Calculations on polar orthorhombic (Pca21) ZrO2 with C on 6.25% of the cation sites (stress-free, one quasi-random Zr30C2O64 cell, uniform polarization reversal through the tetragonal structure) with r2SCAN+rVV10 (remark: the tetragonal structure is distorted) yield an average relative displacement of anions and cations on polarization reversal of 0.530 Å and an anion effective charge Z_eff averaged over its displacement of -1.98 e.
Calculations on the polar Pca2₁ phase of HfO2 with 6.25 cat.% La and compensating vacancies on 1.56% of O sites (stress-free, single Hf30La2O63 special quasirandom structure, collective polarization reversal through the nonpolar tetragonal intermediate) with r2SCAN+rVV10 (remark: the tetragonal structure is distorted) yield an average relative displacement of anions and cations on polarization reversal of 0.526 Å and an anion effective charge Z_eff averaged over its displacement of -1.94 e.
With r2SCAN+rVV10, we obtain for the polar Pca2₁ phase of ZrO2 with 6.25 cat.% Sb and compensating vacancies on 1.56% of O sites (σ = 0, Zr30Sb2O63 SQS (one configuration), homogeneous P reversal through Pbcm, O anions traversing the metal planes) an average relative displacement of anions and cations on polarization reversal of 0.715 Å and an anion effective charge Z_eff averaged over its displacement of -2.08 e.
With r2SCAN+rVV10, we obtain for oxygen-deficient ferroelectric o-phase HfO2 (Pca2_1), uncompensated, O-site vacancy fraction 1.56% ((111) film at 0% biaxial strain, Hf32O63 cell, uniform polarization reversal through the tetragonal structure) an average relative displacement of anions and cations on polarization reversal of 0.588 Å and an anion effective charge Z_eff averaged over its displacement of -1.95 e.
With r2SCAN+rVV10, we obtain for Y,Ta-codoped polar orthorhombic Hf0.5Zr0.5O2 (Pca2₁) with 6.25% Y and 6.25% Ta on the cation sites (stress-free, single Hf14Zr14Y2Ta2O64 special quasirandom structure, collective polarization reversal through the nonpolar tetragonal intermediate) an average relative displacement of anions and cations on polarization reversal of 0.568 Å and an anion effective charge Z_eff averaged over its displacement of -1.96 e.
Calculations on polar orthorhombic (Pca21) ZrO2 with Sr on 3.12% of the cation sites and compensating vacancies on 1.56% of the O sites ((111) film at +1% biaxial strain, one quasi-random Zr31SrO63 cell, uniform polarization reversal with the polar and spacer layers swapping roles) with r2SCAN+rVV10 yield an average relative displacement of anions and cations on polarization reversal of 0.521 Å and an anion effective charge Z_eff averaged over its displacement of -1.97 e.
With r2SCAN+rVV10, we obtain for Ga,Nb-codoped polar orthorhombic ZrO2 (Pca2₁) with 6.25% Ga and 6.25% Nb on the cation sites (stress-free, one SQS (Zr28Ga2Nb2O64), homogeneous switching, polar layers become spacers and spacers become polar) an average relative displacement of anions and cations on polarization reversal of 0.514 Å and an anion effective charge Z_eff averaged over its displacement of -1.97 e.
Calculations on orthorhombic Pca2_1 Hf0.5Zr0.5O2:Y (6.25% of cation sites) with compensating vacancies on 1.56% and additional uncompensated vacancies on 3.12% of the O sites (stress-free, one SQS (Hf15Zr15Y2O61), homogeneous switching, polar layers become spacers and spacers become polar) with r2SCAN+rVV10 (remark: an electronic state is unsure) yield an average relative displacement of anions and cations on polarization reversal of 0.530 Å and an anion effective charge Z_eff averaged over its displacement of -1.86 e.
Calculations on the polar Pca2₁ phase of HfO2 with 3.12 cat.% Mg and compensating vacancies on 1.56% of O sites ((111) film with εxx = εyy = +3% in the film plane, one Hf31MgO63 SQS supercell, all polar units switched together via the tetragonal phase) with r2SCAN+rVV10 (remark: the tetragonal structure is no minimum here, so the path may pass by others) yield an average relative displacement of anions and cations on polarization reversal of 0.456 Å and an anion effective charge Z_eff averaged over its displacement of -1.93 e.
Calculations on oxygen-deficient ferroelectric o-phase ZrO2 (Pca2_1), uncompensated, O-site vacancy fraction 6.25% (stress: 0, cell: Zr32O60, polarization switching: homogeneous, path: via tetragonal) with r2SCAN+rVV10 yield an average relative displacement of anions and cations on polarization reversal of 0.656 Å and an anion effective charge Z_eff averaged over its displacement of -1.97 e.
With r2SCAN+rVV10, we obtain for the polar Pca2₁ phase of ZrO2 with 6.25 cat.% Gd and compensating vacancies on 1.56% of O sites (Zr30Gd2O63 SQS (one configuration), (001) film strained biaxially by +2%, collective polarization reversal, anions crossing the cation planes, Pbcm-mediated) an average relative displacement of anions and cations on polarization reversal of 0.758 Å and an anion effective charge Z_eff averaged over its displacement of -2.06 e.
Calculations on wurtzite GaN with 16.7% La on the cation sublattice (biaxially strained (-3%) (0001) film, single Ga40La8N48 SQS, coherent polarization reversal through the layered hexagonal phase) with r2SCAN+rVV10 yield an average relative displacement of anions and cations on polarization reversal of 1.414 Å and an anion effective charge Z_eff averaged over its displacement of -2.88 e.
With r2SCAN+rVV10, we obtain for polar orthorhombic (Pca21) Hf0.5Zr0.5O2 with Gd on 6.25% of the cation sites, Ti on 3.12% of the cation sites and compensating vacancies on 1.56% of the O sites (stress-free, one quasi-random Zr15Hf14Gd2TiO63 cell, uniform polarization reversal through the tetragonal structure) an average relative displacement of anions and cations on polarization reversal of 0.525 Å and an anion effective charge Z_eff averaged over its displacement of -1.96 e.
With r2SCAN+rVV10, we obtain for Al,Nb-codoped polar orthorhombic HfO2 (Pca2₁) with 6.25% Al and 6.25% Nb on the cation sites (stress-free, single Hf28Al2Nb2O64 special quasirandom structure, collective polarization reversal through the nonpolar tetragonal intermediate) (remark: the tetragonal structure is distorted) an average relative displacement of anions and cations on polarization reversal of 0.517 Å and an anion effective charge Z_eff averaged over its displacement of -1.95 e.
With r2SCAN+rVV10, we obtain for polar orthorhombic (Pca21) HfO2 with Al on 6.25% of the cation sites and compensating vacancies on 1.56% of the O sites, with the dopants filling adjacent cation planes in turn, normal to the polar phase's c axis (stress-free, Hf30Al2O63 cell, uniform polarization reversal with oxygen crossing the cation planes, through Pbcm) an average relative displacement of anions and cations on polarization reversal of 0.726 Å and an anion effective charge Z_eff averaged over its displacement of -2.02 e.
With r2SCAN+rVV10, we obtain for polar orthorhombic (Pca21) Hf0.5Zr0.5O2 with Sc on 6.25% of the cation sites and compensating vacancies on 1.56% of the O sites ((001) film at +3% biaxial strain, one quasi-random Hf15Zr15Sc2O63 cell, uniform polarization reversal with oxygen crossing the cation planes, through Pbcm) an average relative displacement of anions and cations on polarization reversal of 0.759 Å and an anion effective charge Z_eff averaged over its displacement of -2.10 e.
Calculations on Gd,Ta-codoped polar orthorhombic Hf0.5Zr0.5O2 (Pca2₁) with 12.5% Gd and 12.5% Ta on the cation sites (σ = 0, Hf12Zr12Gd4Ta4O64 SQS (one configuration), homogeneous P reversal through Pbcm, O anions traversing the metal planes) with r2SCAN+rVV10 yield an average relative displacement of anions and cations on polarization reversal of 0.702 Å and an anion effective charge Z_eff averaged over its displacement of -2.03 e.
With r2SCAN+rVV10, we obtain for Hf0.5Zr0.5O2 (Pca2₁) doped with Ge at 6.25% of the cation sublattice (stress-free, single Hf15Zr15Ge2O64 special quasirandom structure, collective polarization reversal through the nonpolar tetragonal intermediate) an average relative displacement of anions and cations on polarization reversal of 0.485 Å and an anion effective charge Z_eff averaged over its displacement of -1.93 e.
With r2SCAN+rVV10, we obtain for HfO2 (Pca2₁) doped with Ti at 6.25% of the cation sublattice (Hf30Ti2O64 SQS (one configuration), (111) film strained biaxially by +3%, collective polarization reversal, anions crossing the cation planes, Pbcm-mediated) an average relative displacement of anions and cations on polarization reversal of 0.831 Å and an anion effective charge Z_eff averaged over its displacement of -2.04 e.
Calculations on Mo-doped polar orthorhombic (Pca2_1) ZrO2 with Mo on 12.5% of the cation sites and compensating vacancies on 6.25% of the cation sites (stress-free, one SQS (Zr26Mo4O64), homogeneous switching, polar layers become spacers and spacers become polar) with r2SCAN+rVV10 yield an average relative displacement of anions and cations on polarization reversal of 0.455 Å and an anion effective charge Z_eff averaged over its displacement of -1.89 e.
With r2SCAN+rVV10, we obtain for wurtzite ZnO with 33.3% Sr on the cation sublattice (zero stress, one Zn32Sr16O48 SQS supercell, coherent switching path through the planar layered-hexagonal structure) an average relative displacement of anions and cations on polarization reversal of 1.170 Å and an anion effective charge Z_eff averaged over its displacement of -2.02 e.
With r2SCAN+rVV10, we obtain for the polar Pca2₁ phase of HfO2 with 3.12 cat.% Ba and compensating vacancies on 1.56% of O sites ((001) film, +1% biaxial strain, Hf31BaO63 SQS cell, homogeneous polarization switching with polar and spacer layers interchanged) an average relative displacement of anions and cations on polarization reversal of 0.517 Å and an anion effective charge Z_eff averaged over its displacement of -1.91 e.
With r2SCAN+rVV10, we obtain for polar orthorhombic (Pca21) Hf0.5Zr0.5O2 with La on 3.12% of the cation sites, Sc on 3.12% of the cation sites and compensating vacancies on 1.56% of the O sites (stress-free, one quasi-random Hf15Zr15LaScO63 cell, uniform polarization reversal with oxygen crossing the cation planes, through Pbcm) an average relative displacement of anions and cations on polarization reversal of 0.694 Å and an anion effective charge Z_eff averaged over its displacement of -2.03 e.
With r2SCAN+rVV10, we obtain for HfO2 (Pca2₁) doped with Ti at 25% of the cation sublattice (stress-free, single Hf24Ti8O64 special quasirandom structure, collective polarization reversal through the nonpolar tetragonal intermediate) (remark: the tetragonal structure is no minimum here, so the path may pass by others) an average relative displacement of anions and cations on polarization reversal of 0.543 Å and an anion effective charge Z_eff averaged over its displacement of -1.96 e.